At the r2SCAN-L level, orthorhombic W2Cu [Fmmm, orthorhombic] shows a density of states within about 0.2 eV of the Fermi energy of 0.628 states/eV per atom and a mean Fermi velocity ⟨vF⟩ of 5.313 10⁵ m/s.
According to WC, tetragonal InGa2Zn [P4/mmm, tetragonal] has a density of states within about 0.2 eV of the Fermi energy of 0.398 states/eV per atom.